DFT results

| Formula | Space group | Functional | D(EF) [per eV per atom] |
|---|---|---|---|
| Sr2TiRuO6 | I4/m | DFT (r2SCAN) | 0.20 |
| monoclinic ruthenium(IV) oxide | P21/c, #14 | DFT (r2SCAN) | 0.24 |
| RaCoAm2S5 | I4/mcm | DFT (r2SCAN) | 0.71 |
| triclinic Co2Fe3Sn(PO4)6 | P1, #1 | r2SCAN+U | 0.23 |
| tetragonal Ni15Al4Si | P4/mmm, #123 | DFT (r2SCAN) | 0.58 |
| Ba2AgAu3Sn4 | P-4m2 | DFT (r2SCAN) | 0.41 |
| tetragonal Zr4MoIn3 | P4/mmm, #123 | DFT (r2SCAN) | 0.72 |
| hexagonal Nb4SnC2S | P-6m2, #187 | DFT (r2SCAN) | 0.38 |
| tetragonal Zr3Rh2Zn | P4/mmm, #123 | DFT (r2SCAN) | 0.71 |
| Pd8AuGa2 | C2/m | DFT (r2SCAN) | 0.46 |
| Ba6PTe2Br3 | C2/m | r2SCAN+rVV10 | 0.37 |
| rhombohedral W3Mo | R-3m, #166 | DFT (r2SCAN) | 0.42 |
| Pd4Cu7Ag | P-1 | DFT (r2SCAN) | 0.31 |
| Ta2WRu5B2 | P4/mbm | DFT (r2SCAN) | 0.23 |
| Zr8C2O | C2/m | DFT (r2SCAN) | 0.48 |
| monoclinic Pd4Au2Bi3 | C2/m, #12 | DFT (r2SCAN) | 0.28 |